Simulation summary

The (110) face of monoclinic Sr3Pd2Ge4 [C2/m] (d_slab = 7.8 Å) was studied in GGA-PBEsol, where its density of states within about 0.2 eV of the Fermi level equals 0.611 states/eV per atom.
Within r2SCAN meta-GGA, the (001) face of orthorhombic Zr5C4N [Immm] (d_slab = 16.4 Å) is found to have a density of states within about 0.2 eV of the Fermi level of 0.260 states/eV per atom.
Within TM, Ti3W [Cmcm] is found to have a density of states within about 0.2 eV of the Fermi level of 1.520 states/eV per atom.
A (010) film of Pt2B (about 8 Å thick) was studied in HSE06 hybrid DFT (remark: doubtful), where its density of states within about 0.2 eV of the Fermi level equals 0.211 states/eV per atom.
The (10-10) surface of Ni3Au2CuSn6 [P-3m1] (7.0 Å film) was studied in GGA-PBEsol, where its density of states within about 0.2 eV of the Fermi level equals 0.559 states/eV per atom.
The (10-10) face of rhombohedral Sc3Rh4Cu [R-3m] (d_slab = 3.8 Å) was studied in HSE06 hybrid DFT, where its density of states within about 0.2 eV of the Fermi level equals 0.359 states/eV per atom.
Within TM, a (10-10) slab of FePt2 (about 15 Å thick, with osmium in place of the outermost iron) is found to have a density of states within about 0.2 eV of the Fermi level of 0.864 states/eV per atom, a spin polarisation near the Fermi level of -9.83 % and a largest spin moment on one atom of 3.164 μB.
The (100) face of Z-phase TaCrN [P4/nmm] (d_slab = 6.0 Å) was studied in GGA-PBEsol, where its density of states within about 0.2 eV of the Fermi level equals 0.786 states/eV per atom.
hexagonal Mg6Y2Zr [P6/mmm] was studied in HSE06 hybrid DFT, where its density of states within about 0.2 eV of the Fermi level equals 0.726 states/eV per atom.
Within HSEsol, the (11-20) surface of Ti3AgTe6 [R-3] (6.6 Å film) is found to have a density of states within about 0.2 eV of the Fermi level of 0.495 states/eV per atom.
Within HSE06 hybrid DFT, the (11-20) face of rhombohedral TiPd4Al3 [R-3m] (d_slab = 10.9 Å) is found to have a density of states within about 0.2 eV of the Fermi level of 0.444 states/eV per atom.
The (100) face of monoclinic VMo4 [C2/m] (d_slab = 12.6 Å) was studied in DFT-LDA, where its density of states within about 0.2 eV of the Fermi level equals 0.738 states/eV per atom.
The (110) surface of Ba5AgZn4 [P4/mmm] (5.7 Å film) was studied in HISS, where its density of states within about 0.2 eV of the Fermi level equals 0.876 states/eV per atom.
Within r2SCAN meta-GGA, the (100) face of monoclinic Co3PtPd2 [C2/m] (d_slab = 21.9 Å) is found to have a density of states within about 0.2 eV of the Fermi level of 0.883 states/eV per atom, a spin polarisation near the Fermi level of -70.50 % and a largest spin moment on one atom of 2.201 μB.
Within HSE06 hybrid DFT, a (10-10) slab of Hf6Sb2As (film thickness ~13 Å, plane indexed on the ordered lattice, Zr replacing the outermost Hf atoms) is found to have a density of states within about 0.2 eV of the Fermi level of 0.475 states/eV per atom.
Within GGA-PBEsol, rhombohedral PtPd2Ge4 [R-3m] is found to have a density of states within about 0.2 eV of the Fermi level of 0.346 states/eV per atom, a shear modulus (Hill average) of 28.61 GPa, a Young's modulus (Hill average) of 80.03 GPa, an elastic constant C11 of 160.6 GPa, an elastic constant C12 of 127.1 GPa and an elastic constant C13 of 93.07 GPa.
The (110) face of tetragonal Zr2AsN [P4/mmm] (d_slab = 5.0 Å) was studied in GGA-PBEsol, where its density of states within about 0.2 eV of the Fermi level equals 0.520 states/eV per atom.
tetragonal Ta3Nb2Au [P4/mmm] was studied in GGA-PBEsol, where its density of states within about 0.2 eV of the Fermi level equals 0.916 states/eV per atom, its shear modulus (Hill average) equals 58.13 GPa, its Young's modulus (Hill average) equals 159.2 GPa, its elastic constant C11 equals 275.7 GPa, its elastic constant C12 equals 185.4 GPa and its elastic constant C13 equals 158.1 GPa.
The (010) surface of Pd3Ag2Sn [Cmmm] (18.4 Å film) was studied in GGA-PBEsol, where its density of states within about 0.2 eV of the Fermi level equals 0.251 states/eV per atom.
Within GGA-PBEsol, Mg3Sc3Pd2Au [P-62m] is found to have a density of states within about 0.2 eV of the Fermi level of 0.882 states/eV per atom.
Zr2NiCu [P21/m] was studied in r²SCAN+rVV10+SOC, where its density of states within about 0.2 eV of the Fermi level equals 0.699 states/eV per atom.
Within GGA-PBEsol, a (100) film of CaScTaIr2 (about 9 Å thick, with Rh for the outermost Ir) is found to have a density of states within about 0.2 eV of the Fermi level of 0.817 states/eV per atom, a spin polarisation near the Fermi level of 4.59 % and a largest spin moment on one atom of 0.224 μB.
The (100) face of tetragonal Pt2AgGa2 [P4/mbm] (d_slab = 3.7 Å) was studied in HSE06 hybrid DFT, where its density of states within about 0.2 eV of the Fermi level equals 0.385 states/eV per atom.
Within r2SCAN meta-GGA, the (110) surface of La4CuZn [P4/mmm] (7.9 Å film) is found to have a density of states within about 0.2 eV of the Fermi level of 1.008 states/eV per atom.
The (11-20) face of rhombohedral RuCoNi2 [R-3m] (d_slab = 6.3 Å) was studied in HSE06 hybrid DFT, where its density of states within about 0.2 eV of the Fermi level equals 0.242 states/eV per atom, its spin polarisation near the Fermi level equals -8.08 % and its largest spin moment on one atom equals 2.234 μB.
The (010) face of orthorhombic vanadium(II) sulfide (VS) [Pnma] (d_slab = 9.5 Å) was studied in r2SCAN meta-GGA, where its density of states within about 0.2 eV of the Fermi level equals 0.847 states/eV per atom.
The (001) face of monoclinic MgAgF4 [P21/c] (d_slab = 5.4 Å) was studied in DFT-LDA, where its density of states within about 0.2 eV of the Fermi level equals 0.848 states/eV per atom.
The (110) face of tetragonal Rh4CuAl5 [P4/mmm] (d_slab = 8.4 Å) was studied in GGA-PBEsol, where its density of states within about 0.2 eV of the Fermi level equals 0.437 states/eV per atom.
Within TM, a (100) slab of zirconium monosulfide (ZrS) (about 9 Å thick, with oxygen in place of the outermost sulfur) is found to have a density of states within about 0.2 eV of the Fermi level of 0.637 states/eV per atom.
Within HSE12s, tetragonal CaRuIrSi2 [I-4m2] is found to have a density of states within about 0.2 eV of the Fermi level of 0.387 states/eV per atom.
orthorhombic Hf2TaNbGe2 [Immm] was studied in N12, where its density of states within about 0.2 eV of the Fermi level equals 0.484 states/eV per atom.
Within GGA-PBEsol, the (100) face of tetragonal HfTaAu [P4/nmm] (d_slab = 6.9 Å) is found to have a density of states within about 0.2 eV of the Fermi level of 1.075 states/eV per atom.